Computed values

| formula | symmetry | case | method | remark | A(¹¹⁵In) principal value (smallest in magnitude) [MHz] | indium-115 hyperfine tensor eigenvalue with the second-largest absolute value [MHz] | principal ¹¹⁵In hyperfine coupling constant of largest magnitude [MHz] |
|---|---|---|---|---|---|---|---|
| InGaZnO4 | P2/m | tin–vacancy defect pair (Sn_In–V_Ga), Ga and Zn ordered in rows, charge -1, spin 1/2, on the In site with 6 O at a mean 2.19 Å, about C1 symmetry, nucleus: In with 6 O at 2.13 to 2.31 Å, 4.82 Å from the atom with the most spin | DFT-HSE06 | the isotropic part lacks core polarization | -3.70 | -4.19 | -4.25 |